Calculated properties

compound; symmetry; system; theory; remark; result
Ir3Rh; -; (111) film, about 9 Å thick, with Fe for the outermost Rh; HSE; -; "electron spin polarization in an energy window around E_F 6.34 %; maximum local spin moment 3.743 μ_B"
Sc₃RhCo₂ (101); P4/mmm; 11.8 Å thick film; HSE; -; "electron spin polarization in an energy window around E_F 27.52 %; maximum local spin moment 1.626 μ_B"
CuNi2GeO6; R3; neutral Ni vacancy (site 1 of 2), 40-atom cell; HSE; doubtful: the cells may be in different spin or electronic states, so their differences needn't come from the stated change; "electron spin polarization in an energy window around E_F -8.85 %; total spin magnetic moment of the cell 10 μ_B"
VCu₃O₆ (110); Cmc2₁; 13.2 Å thick film; GGA-PBEsol; doubtful: two programs disagree under PBEsol; electron spin polarization in an energy window around E_F -12.34 %
Hf2S; P63/mmc; V substituting for Hf, 1 in 16; DFT-LDA; -; electron spin polarization in an energy window around E_F 13.10 %
FePtPdNi₅; Amm2; Zn_Pt center, 1 in every 4 substituted; r²SCAN; doubtful: the average over energy may be far from the value at the Fermi level itself, and can even change the other way; electron spin polarization in an energy window around E_F -64.50 %
Cu2ZnSnO4; Pmm2; In substituting for Cu (site 1 of 2), 1 in 8; TASK; -; "electron spin polarization in an energy window around E_F -22.00 %; total spin magnetic moment of the cell 2.292 μ_B; maximum local spin moment 0.567 μ_B"
CrAl4; -; (101) film, about 12 Å thick ({215} on the underlying tetragonal axes), with In for the outermost Al; GGA-PBEsol; doubtful; electron spin polarization in an energy window around E_F -7.73 %